Simulation summary

| Crystal | Method | Computed Eg [eV] |
|---|---|---|
| Cu3Au-type VIr₃ | r2SCAN+SOC | 0.0 |